DFT results

1. otherwise hydrogen-terminated Si(110) surface, reaction NH3(g) → NH2* + H* (dissociative adsorption) at two bonded surface atoms (bare Si and bare Si), 1.25 nm² cell: r²SCAN+rVV10 R(N-Si) in the transition-state geometry, new bond 1.84 Å, R(H-Si) in the transition-state geometry, new bond 1.81 Å, transition-state interatomic distance of the N–H bond broken in the reaction 1.43 Å, lower bound on the imaginary vibrational wavenumber of the transition state 1383 cm^-1